Computed values

| Compound | Symmetry | Case | Theory | Result |
|---|---|---|---|---|
| Al3Fe3Mn2 | Immm, no. 71 | - | r2SCAN meta-GGA | site magnetic moment (max.) 3.37 μ_B; saturation magnetisation μ_0M_s 0.00 T; absolute spin polarisation at the Fermi level 0.00 % |
| Hf3N4Ta(310) | Pm-3m, no. 221 | - | r2SCAN meta-GGA | γ_surf 2.00 J/m² |
| vanadium monoxide(121) | Pmmn, no. 59 | - | r²SCAN+U+rVV10 | γ_surf 2.27 J/m² |
| In3N2Sc9 | P4/mmm, no. 123 | - | r²SCAN+rVV10 | B0 94 GPa |
| La4Si3(100) | I-43d, no. 220 | - | r2SCAN meta-GGA | workfunction 1.99 eV |
| Cl6RbTa | R-3, no. 148 | - | r²SCAN+rVV10 | total magnetic moment per atom 0.00 μ_B/atom |
| La4Te3Zn(100) | Pm-3m, no. 221 | slab: large | the study of adsorption in BEEF-vdW (on RPBE's structures) | BEEF-vdW ensemble uncertainty in the H adsorption energy 0.09 eV; BEEF-vdW ensemble uncertainty in the S adsorption energy 0.20 eV; spread of the difference between the H* and S* binding energies across the BEEF-vdW ensemble 0.15 eV |
| Al2Cu2SSe3 | C2, no. 5 | Hg_Al defect | the study of a defect (r²SCAN, against HSE06's band edges) | mid-gap defect formation energy in the most favourable chemical-potential limit 0.25 eV |
| Be7Cd8SnSi16As32 | I-4 | - | r²SCANh | V/N 21.8 A^3/atom |
| ZnScCrS4 | Imma | neutral Cr vacancy | r2SCAN meta-GGA | change in net spin moment caused by a single vacancy 5.19 μ_B |
| Ag16Hg8S24Se8Sn7W | Cm, no. 8 | - | r²SCAN+rVV10 | B0 48 GPa |
| Au2KLaSb2 | P-3m1, no. 164 | - | r2SCAN meta-GGA | density 7.66 g/cm³; decomposition energy ΔEd (compound minus competing phases) -27 meV atom⁻¹; E_coh 3.66 eV/atom; electronic density of states at the Fermi level N(EF) 0.16 per eV per atom |
| LiZnCl3 | Cmc21 | - | r2SCAN meta-GGA | shear modulus 8 GPa; tensile modulus 19 GPa |
| MnO5V2 | Cmcm, no. 63 | - | HSE06 hybrid DFT | calculated lowest direct bandgap 3.52 eV |
| MoN2Zr | Pnma, no. 62 | - | r2SCAN meta-GGA | density 8.11 g/cm³; decomposition energy ΔEd (compound minus competing phases) -34 meV atom⁻¹; E_coh 6.50 eV/atom; electronic density of states at the Fermi level N(EF) 0.29 per eV per atom |
| FeNb6Rh | Pm-3, no. 200 | - | r²SCAN+rVV10 | B0 197 GPa |